DFT results

crystal	space group	theory	remark	energy above hull (E_hull) [meV/atom]	ρ [g/cm³]
NdPaN2Se	I4mm, no. 107	r²SCAN	4f levels left out	45	8.34